| compound | space group | case | method | remark | surface energy per unit area [J m⁻²] |
|---|---|---|---|---|---|
| orthorhombic silver selenide (AgSe) | Pbca | (100) face | r²SCAN | - | 0.29 |
| Zn2AsI | Pna21 | (010) surface | r²SCAN | - | 0.34 |
| tetragonal BiPbTeI3 | P-4m2 | (211) face | r2SCAN+rVV10 | - | 0.26 |
| orthorhombic SnGe3O8 | Cmmm | (110) face | r²SCAN | - | 1.23 |
| tetragonal YGdH2O2 | I-42d | (111) face | r²SCAN | - | 1.02 |
| rhombohedral Ta4C3S2 | R3m | (0001) face | r²SCAN | - | 0.05 |
| monoclinic PbAs2Po4 | C2/m | (100) face | r2SCAN+rVV10 | - | 0.34 |
| Sc3H2S2 | R-3m | (10-10) surface | r²SCAN | - | 1.20 |
| rhombohedral intermetallic Li4ZnGa2 | R3m | (10-11) face | r²SCAN | - | 0.68 |
| rhombohedral AlGaLiSiSb | R3m | (01-15) face | r²SCAN | may be polar | 0.79 |
| orthorhombic hafnium titanium nitride (HfTiN) | Cmmm | (130) face | r²SCAN | - | 2.32 |
| tetragonal Sn2HgCu5Te4Se4 | P-42m | (110) face | r²SCAN | - | 0.38 |
| BaAs2O6 | P63/mcm | (11-24) surface | r²SCAN | - | 0.66 |
| monoclinic AuAg2Ge2Si3P6 | Cm | (100) face | r²SCAN | - | 0.70 |
| orthorhombic perovskite TiCdO3 | Pnma | (100) face | r²SCAN | - | 1.12 |
| tetragonal barium nickel germanide (BaNi2Ge2) | I4/mmm | (001) face, treated as non-magnetic | r²SCAN | - | 0.81 |